With transition-state theory on optB88-vdW//r2SCAN+rVV10, we obtain for the reaction O-H* + TiBr4 → O-TiBr3* + HBr on amorphous SiO₂ surface with an OH density of 4.1 nm⁻² (1.45 nm² cell, gas at 10 Pa) (remark: not checked against measurements; one patch of a glass that a learned potential made; the slab has a lower form) an EA (Arrhenius) for volatile product desorption at 250 °C of 0.26 eV and a lg(k_des/s⁻¹) for gaseous product desorption, T = 250 °C of 12.7.

Calculations on the reaction [C4H9S]* + MoO2Cl2 → Cl* + [C4H9S]MoO2Cl at a full inhibitor layer of butanethiol (bound by BuSH + OH* → C4H9S* + H2O; 3.3 per nm²), less one molecule per cell, on amorphous HfO₂ surface with an OH density of 6.7 nm⁻² (1.19 nm² cell, gas at 10 Pa) with transition-state theory on ωB97M-V//r2SCAN+rVV10 (remark: not checked against measurements; one patch of a glass that a learned potential made; with estimated vibrations) yield an EA (Arrhenius) for volatile product desorption at 400 °C of 1.24 eV and a lg(k_des/s⁻¹) for gaseous product desorption, T = 400 °C of 10.6.

With transition-state theory on rev-vdW-DF2//r2SCAN+rVV10, we obtain for the reaction Mo(cht)(CO)3 → Mo(cht)(CO)2* + CO (Mo(cht)(CO)3 = tricarbonyl(cycloheptatriene)molybdenum) on amorphous Si₃N₄ surface with 4.3 NH₂ nm⁻² and 4.3 NH nm⁻² (1.16 nm² cell, gas at 10 Pa) (remark: not checked against measurements; its edge-sharing tetrahedra may be unusually reactive; one patch of a glass that a learned potential made; the slab has a lower form) an EA (Arrhenius) for volatile product desorption at 250 °C of 0.07 eV and a lg(k_des/s⁻¹) for gaseous product desorption, T = 250 °C of 13.0.

With transition-state theory on r2SCAN+rVV10, we obtain for the reaction [C6H6N]* + MoO2Cl2 → Cl* + [C6H6N]MoO2Cl at a full inhibitor layer of aniline (bound by aniline + OH* → C6H6N* + H2O; 4.3 per nm²), less one molecule per cell, on amorphous InGaZnO4 with 6.9 OH per nm² (1.16 nm² cell, gas at 10 Pa) (remark: not checked against measurements; in the adsorbed product the ligand only bridges to the surface; one patch of a glass that a learned potential made; the slab has a lower form; with estimated vibrations) an EA (Arrhenius) for volatile product desorption at 400 °C of 1.34 eV, a log₁₀ of the Arrhenius prefactor for desorption of the gaseous reaction product, in s⁻¹, at 400 °C of 18.0 and a lg(k_des/s⁻¹) for gaseous product desorption, T = 400 °C of 7.9.

Calculations on the reaction OH* + imidazole → N2C3H3* + H2O on amorphous Al₂O₃ surface with an OH density of 7.2 nm⁻² (1.11 nm² cell, gas at 10 Pa) with transition-state theory on r2SCAN+rVV10 (remark: not checked against measurements; one patch of a glass that a learned potential made; other bonds change too; the slab has a lower form) yield an EA (Arrhenius) for volatile product desorption at 250 °C of 0.95 eV, a log₁₀ of the Arrhenius prefactor for desorption of the gaseous reaction product, in s⁻¹, at 250 °C of 16.4 and a lg(k_des/s⁻¹) for gaseous product desorption, T = 250 °C of 7.3.

With transition-state theory on rev-vdW-DF2//r2SCAN+rVV10, we obtain for the reaction O-H* + SiMe3(NMe2) → O-SiMe3* + HNMe2 (SiMe3(NMe2) = (dimethylamino)trimethylsilane) on Cu2O(100) with 5.6 bridging OH per nm² (a model of copper's native oxide) (1.43 nm² cell, gas at 10 Pa) (remark: not checked against measurements) an EA (Arrhenius) for volatile product desorption at 250 °C of 0.53 eV and a lg(k_des/s⁻¹) for gaseous product desorption, T = 250 °C of 11.7.

With transition-state theory on optB88-vdW//r2SCAN+rVV10, we obtain for the reaction N-H* + GeCl4 → N-GeCl3* + HCl on a-Si₂N₂O with NH₂, OH and NH surface densities of 1.7, 3.4 and 3.4 nm⁻² (1.18 nm² cell, gas at 10 Pa) (remark: not checked against measurements; its edge-sharing tetrahedra may be unusually reactive; one patch of a glass that a learned potential made; the slab has a lower form) an EA (Arrhenius) for volatile product desorption at 250 °C of 0.36 eV and a lg(k_des/s⁻¹) for gaseous product desorption, T = 250 °C of 11.6.

Calculations on the reaction [C2H5O]* + MoCl5 → Cl* + [C2H5O]MoCl4 at a full inhibitor layer of ethanol (bound by EtOH + OH* → C2H5O* + H2O; 4.7 per nm²) on amorphous Ta2O5 with 4.7 OH per nm² (1.27 nm² cell, gas at 10 Pa) with transition-state theory on rev-vdW-DF2//r2SCAN+rVV10 (remark: not checked against measurements; in the adsorbed product the ligand only bridges to the surface; one patch of a glass that a learned potential made; the slab has a lower form; with estimated vibrations) yield an EA (Arrhenius) for volatile product desorption at 400 °C of 0.75 eV and a lg(k_des/s⁻¹) for gaseous product desorption, T = 400 °C of 12.8.